Calculated properties

When Al on La's site next to N on O's site in hexagonal La2O3 (P-3m1) (in its lowest form at each charge) is calculated with r²SCAN (remark: the supercell may bias an open shell's anisotropy; not checked against measurements), the dE_f/dε_∥ ((001) biaxial strain, tension positive, charge state +4, EF = E_VBM) is 41 meV/%, the dE_f/dε for uniaxial stress ∥ [100] (ε > 0 in tension, q = +4, EF = E_VBM, min. over orientations) is -17 meV/% and the max ∂E_form/∂ε for [100] uniaxial stress, tension positive, maximum taken over orientations, charge state q = +4, εF = VBM is 32 meV/%.
When an In atom (neighbours O at 2.13, 2.15, 2.17, 2.19 and 2.46 Å; H at 1.84 Å; nearest metal In at 2.98 Å; 1.84 Å from the defect) at an O vacancy holding one H (charge +1; as H on metal; the missing O was bonded to 3 In and 2 Zn; nearest metals Zn at 1.9 Å, In at 2.1 Å, In at 2.5 Å, In at 2.7 Å and Zn at 2.7 Å) in a-InZnO (In:Zn = 1:2) is calculated with r²SCAN (remark: not checked against measurements; a learned potential made the glass; without the cell's charged background, about 0.2 eV higher per unit of positive charge; with the core hole its sign may differ), the In 1s BE shift (initial state only) vs. mean In BE of the defect-free film is -0.07 eV and the In 1s binding energy shift in the initial-state approximation, relative to the same atom without the defect is 0.30 eV.
We ran r2SCAN+rVV10 on a gain peak (mostly the O-H stretch of hydrogen-bonded OH bonded to two Hf; the 2nd highest in wavenumber of 3 such) in the infrared difference spectrum (after less before, reacting groups only, field normal to the surface, 20 cm-1 line width) of the step O-H* + TiCl4 → O-TiCl3* + HCl on hydroxylated monoclinic HfO2(-111), with 2.3 terminal OH and 2.3 bridging OH per nm² (1.3 nm² cell) (remark: such values missed their lab check in r2SCAN+rVV10; the product may have lower forms) and found that its vibrational frequency in the harmonic approximation is 3253 cm-1.
When interstitial silicon (Si_{i}) in Al7BN8 (Cm) (atomically ordered alloy) is calculated with DD-RSH-CAM (remark: the guest may have taken a host atom's site), the minimum Si–N interatomic distance in charge state +4 is 1.74 Å.
When Cl substituting for C at an a-type threading edge dislocation (TED) in SiC (P6_3mc) (4H polytype, b = 1/3⟨11-20⟩, line direction [0001], slip plane (1-100), lowest-energy core found, defect spacing 10.1 Å along the line) is calculated with HSE06 on r2SCAN geometries (remark: the same calculation in r2SCAN missed its lab check in Si; may not be converged with the cell's size; a better reconstructed core would probably bind less), the binding energy to the dislocation (positive = attractive) for a mid-gap Fermi level, charge state +1 at the core and +3 in the bulk is 5.92 eV, the dislocation binding energy of the defect with charge +2, positive if attractive is 5.62 eV and the dislocation binding energy of the defect with charge +1, positive if attractive is 6.88 eV.
When a carbon atom occupying an oxygen lattice site paired with an arsenic atom occupying a silicon lattice site (C_{O}–As_{Si}) in α-quartz SiO2 (lowest formation energy configuration for each q) is calculated with HSE (remark: not checked against measurements), the V_rel (q = -1, EF = VBM) is 32.1 Å³, the V_rel (q = -1, EF = CBM) is 15.3 Å³, the dE_f/dε_∥ ((001) biaxial strain, tension positive, charge state -1, EF = E_VBM) is -182 meV/%, the dE_f/dε for uniaxial stress ∥ [100] (ε > 0 in tension, q = -1, EF = E_VBM, min. over orientations) is -127 meV/% and the max ∂E_form/∂ε for [100] uniaxial stress, tension positive, maximum taken over orientations, charge state q = -1, εF = VBM is -14 meV/%.
When an In atom (bonded to 6 O; to 5 O without the defect; 2.75 Å from the defect) at interstitial H (charge -1; as a hydroxyl; nearest metals Ga at 2.5 Å, Ga at 2.6 Å, Ga at 2.6 Å, In at 2.8 Å and In at 2.8 Å) in amorphous phase of In-Ga-Zn-O with 3:2:1 cation stoichiometry is calculated with LAK on r2SCAN geometries (remark: such values missed their lab check, which had only other elements; a learned potential made the glass; it may ionize in a larger cell; metals trap two of the electrons, and in HSE06 such forms are almost never as stable as charge +1; includes a lasting rearrangement of the glass), the indium-115 quadrupolar coupling C_Q is 182 MHz.
When the etch step (*N)SiF3 + HF(g) → *NH + SiF4(g) (HF breaking the last Si-N back bond; once the site has reacted with 2 HF) on a-Si3N4 surface at coverages of 4.3 nm⁻² for NH2 and 4.3 nm⁻² for NH (initial d(Si-F) = 1.58, 1.58, 1.58 Å and d(Si-N) = 1.67 Å at the reacting Si, 1.67 Å bond broken, cell area 1.16 nm²) is calculated with r2SCAN+rVV10 (remark: this method missed its lab check on barriers; a higher saddle may lie on the way; its edge-sharing tetrahedra may be unusually reactive; one patch of a glass that a learned potential made; one site of one small amorphous model; the surface is metastable, as it has a lower form), the E(TS) − E(adsorbed reactants) is 1.33 eV, the TS energy relative to isolated reactants is 0.48 eV and the reverse activation energy relative to the adsorbed products is 1.00 eV.
We ran G0W0@r2SCAN + r2SCAN relaxation energies on P on Zn's site in MgZn3Se4 (P-43m) (an ordered alloy) (remark: the host's gap may be too narrow; not converged with the cell's size; not checked against measurements) and found that its (0/+1) donor level above the valence band is 1.94 eV and its (-1/0) acceptor level above the valence band is 2.33 eV.
We ran RPBE//r2SCAN+rVV10 on the etch step *AlBr + *O + HBr(g) → *AlBr-Br + *O-H (HBr splitting its H-Br bond; once the site has reacted with 1 HBr) on bare α-Al2O3(0001) (1.37 nm² cell) (remark: not checked against measurements) and found that its adsorption energy of the pre-reaction complex (negative if exothermic) is -0.49 eV.
We ran ωB97M-V//ωB97X-D3(BJ) on the gas-phase reaction HfCp2Cl2 + Si(OSiH3)3 → HfCp2Cl + SiCl(OSiH3)3 (second reactant: a molecular model of an E′ centre, which is a threefold Si with an unpaired electron; surface modeled: silica) and found that its Eckart tunneling correction factor for the highest transition state at 100 °C is 1.1, its Eckart tunneling correction factor for the highest transition state at 200 °C is 1.1, its Eckart tunneling correction factor for the highest transition state at 300 °C is 1 and its Eckart tunneling correction factor for the highest transition state at 400 °C is 1.
When a Ga atom (bonded to 5 O; to 4 O without the defect; 3.33 Å from the defect) at an O vacancy (charge 0; the missing O was bonded to 1 In and 2 Ga; nearest metals Ga at 1.8 Å, In at 1.8 Å, Ga at 2.8 Å, Ga at 3.3 Å and Zn at 3.3 Å) in amorphous phase of In-Ga-Zn-O with 1:3:2 cation stoichiometry is calculated with r²SCAN (remark: not checked against measurements; a learned potential made the glass; with the core hole its sign may differ), the Ga 1s BE shift (initial state only) vs. mean Ga BE of the defect-free film is -0.05 eV and the Ga 1s binding energy shift in the initial-state approximation, relative to the same atom without the defect is -0.06 eV.